CaB$_6$(110) (space group Pm$\bar{3}$m), 5.8 Å thick film by r2SCAN → mean NN distance 1.838 angstrom, z$_{max}$ − z$_{min}$ of the slab's atomic positions 4.627 angstrom, shortest interatomic distance 1.634 angstrom
GeSb$_2$Se$_2$Te$_2$, neutral Te-on-Se antisite (3-fold site) in a sheet, 28-atom simulation cell, with respect to the elemental phases by MACE-MPA-0+D3(BJ) (machine-learned potential) → defect formation enthalpy ΔH$_f$ 0.24 eV
W2MoVS8 (space group Pmm2), Re substituting for W (site 1 of 2), 1 in 4 by LDA → near-Fermi-level density of states (DOS, window half-width ≈ 0.4 eV) 0.215 states/eV per atom
CdHgTe$_2$ (space group Cm) by PBEsol → atomic volume 34.3 A^3/atom
Sc$_2$InGaO$_6$ (space group R3) by PBE → calculated VBM–CBM gap 3.04 eV
La$_4$Zr$_3$O$_{12}$ (space group R$\bar{3}$) by PBEsol → formation enthalpy -3.57 eV/atom
GaInAsSb(11$\bar{2}$0) (space group P3m1), 4.4 Å thick film by MACE-MPA-0 (machine-learned potential) → E$_{surf}$ 0.37 J m⁻²
CrI$_2$ (space group Cmc2$_1$), two-dimensional (2D) nanosheet, number of layers: 2 by r²SCAN+rVV10 → maximum atom-resolved spin moment 3.837 Bohr magnetons